Calculated properties

Y<sub>5</sub>Ir<sub>2</sub> in C2/c (structure optimized with r2SCAN, axes chosen so that a > c > b) was studied in HSE06 + Boltzmann transport with a constant relaxation time (remark: the same calculation in r2SCAN missed its lab check on Hall coefficients for a constant mean free path; a component's sign depends on the scattering that is assumed), where its direction-averaged ordinary low-field Hall coefficient R<sub>H</sub> at 295 K (negative for electrons) equals -3.66 ×10⁻¹⁰ m³/C.